| Formula | System | Theory | Remark | Energy change from the stoichiometric interface (relative to F2 at 0 K, uncorrected) [eV per F added] |
|---|---|---|---|---|
| slab of Pca2_1 Hf₀.₅Zr₀.₅O₂(111) in contact on both sides with the (111) surface of short-circuited rhodium electrodes | 6 cation planes thick, ordered alloy, fcc Rh strained to fit the film, abrupt single-domain model, polarization counted from cubic fluorite, with 1/2 F added for each outermost cation at its top interface, polarized toward the top interface | PBEsol on r2SCAN+rVV10 geometries | not checked against measurements; the film became distorted at an interface; includes any change in the interface's reconstruction | -3.00 |